First-principles data

Ga2AlAsSe3 (Cm, No. 8) by r2SCAN+rVV10 => E_f -0.70 eV per atom
Cr3MnAl2 (P4mm, No. 99) by DFT (r2SCAN) => mean formation energy of a set of vacancies 1.03 eV
Zr4PdGa (P4/mcc, No. 124) by DFT (r2SCAN) (remark: the magnetic order is undecided) => net spin moment 0.00 μB/atom
AgCdInSe3 (I-42d), elements: metals by r2SCAN+rVV10 => lowest antisite pair formation energy 0.22 eV
(01-12) 3R-YCuO2 surface by the study of adsorption in HSE06+D4 (starting from r2SCAN's structures) => E_ads(H) from HSE06+D4 1.03 eV
CaScBi (P4/nmm, No. 129) by DFT (r2SCAN) => G 30 GPa, Young's modulus 74 GPa
(310) Hf8C2N3 surface (C2/m, No. 12) by DFT (r2SCAN) => work function φ 3.50 eV
Sc5Ge2Te2 (Cmce, No. 64) by DFT (PBEsol) => E_f -1.06 eV per atom
Y2Ni4Ga3 (R-3m), (10-11) surface, no spin by DFT (r2SCAN) => work function φ 3.23 eV
wurtz-kesterite Cu2ZnSiSe4 by hybrid DFT (HSE06) => E_f -0.56 eV per atom
(100) Ti6Mn5Al surface (Immm, No. 71) by DFT (r2SCAN) => work function φ 4.19 eV
ordered CdTe0.8S0.2 (R3m, No. 160) by the study of doping limits (r2SCAN+rVV10, against HSE06's band edges) => n-type dopability limit below the conduction-band minimum (CBM) -0.58 eV, VBM-referenced Fermi energy at the hole-doping limit -0.24 eV, higher of the two doping limits, each measured into the gap from its band edge -0.24 eV
(111) PdAl2 surface (Fm-3m, No. 225) by DFT (r2SCAN) => work function φ 4.13 eV
Sc24In7AsS48 (R3, No. 146) by r2SCANh => atomic volume 21.3 Å3/atom
MgZr2O5 (Cmcm) by DFT (r2SCAN) => E_f -3.50 eV per atom
ordered Mg0.5Cd0.5SiP2 (I-42m, No. 121) by hybrid DFT (HSE06) => calculated smallest direct gap 1.44 eV
Nb3Sb2Te5 (Pm-3m) by r2SCANh => calculated band-gap energy 0.99 eV
SrCaLaBiO6 (Pc, No. 7) by DFT (r2SCAN) => net spin moment 0.00 μB/atom
Tb2SnSe4 (P2/m, No. 10) by r2SCAN+rVV10 => E_f -1.65 eV per atom
Zr16GaSi7 (I422) by DFT (r2SCAN) => G 91 GPa, Young's modulus 221 GPa
ordered Ga0.125Al0.875Ta2O6 (Fmmm, No. 69) by DFT (r2SCAN) => atomic volume 10.8 Å3/atom
ReSbO6 (R-3, No. 148) by DFT (r2SCAN) => net spin moment 0.00 μB/atom
wolframite-type MnMoO4, neutral O vacancy (V_O), in the oxygen-rich limit by r2SCAN+U => formation energy 4.09 eV
Hf3Zn2Ga10Al (P4mm) by r2SCAN+rVV10 => E_f -0.26 eV per atom
(001) YMn2Si2 surface (I4/mmm, No. 139) by DFT (r2SCAN) => work function φ 2.88 eV
NbPd2Pt (Pmmn) by DFT (r2SCAN) => G 77 GPa, Young's modulus 207 GPa
Mg2Hg7 (P-3m1), (0001) surface by DFT (r2SCAN) => r2SCAN molecular adsorption energy of H2O -0.20 eV
Mg2HgSe3 (Cc, No. 9) by G0W0@r2SCAN (with r2SCAN's spin-orbit coupling added) => minimum vertical band gap from one-shot GW with spin-orbit coupling 2.55 eV, calculated offset of the smallest direct gap above the band gap in G0W0 with SOC 0.00 eV
(01-15) MnCo5Ga2 surface (R-3m, No. 166) by DFT (r2SCAN) => surface energy γ 2.29 J/m²
Ti5Rh (P4/mmm, No. 123) by DFT (r2SCAN) => G 57 GPa, Young's modulus 149 GPa
Te3SeO8 (P-1, No. 2) by DD-r2SCANH with spin-orbit coupling => calculated band-gap energy 4.59 eV
(0001) Y6UO12 surface (R-3, No. 148) by DFT (r2SCAN) => energy of adsorption Ead of H bound to an anion -1.01 eV